Simulation summary

Formula & Space group & Method & Remark & E$_{form}$ [eV atom⁻¹] \\
\hline
YAuTe$_2$ & R$\bar{3}$m & r2SCAN meta-GGA & - & -0.98 \\
Au$_2$MgSn & Pm, #6 & HSE06 hybrid DFT & doubtful: it includes the strain energy of another functional's geometry & -0.32 \\
As$_2$BaHfRu & I$\bar{4}$m2, #119 & DFT (PBEsol) & - & -0.85 \\
GeZn$_2$Zr & I4/mmm, #139 & r2SCAN meta-GGA & - & -0.32 \\
BaGa$_2$Po$_4$ & I422, #97 & r2SCAN meta-GGA & - & -0.72 \\
In$_2$N$_5$Sc$_2$Y & Cm, #8 & MACE-MPA-0 (machine-learned potential) & - & -1.00 \\
IrCuAl3 & I4mm & r2SCAN meta-GGA & - & -0.46 \\
Sn2Ge2Te5Se3 & P1 & optB88-vdW & doubtful: it includes the strain energy of another functional's geometry & -0.09 \\
ordered Cs$_2$S$_{0.5}$Se$_{0.5}$ & P4/mmm, #123 & DFT (PBEsol) & - & -1.08 \\
Mo$_2$N$_4$Ru$_2$Ti$_3$V & C2, #5 & DFT (PBEsol) & doubtful: it relaxed to a cell whose proportions differ from the given one's by over 8% & -0.78 \\
FeLiO$_6$Zr$_2$ & R3, #146 & r2SCAN meta-GGA & - & -2.88 \\
InLaZn$_4$ & Cmmm, #65 & r²SCAN+SOC & - & -0.36 \\
ordered Mg$_{0.75}$Zn$_{0.25}$Se & R$\bar{3}$m, #166 & DFT (PBEsol) & - & -1.04 \\
CoCuRhTi & F$\bar{4}$3m, #216 & DFT (PBEsol) & - & -0.31 \\
Au$_2$HgS$_2$Se$_2$Si & C2, #5 & DFT (PBEsol) & - & -0.21 \\
As$_4$Ca$_2$In$_2$Sr & C2/m, #12 & r2SCAN meta-GGA & - & -0.99 \\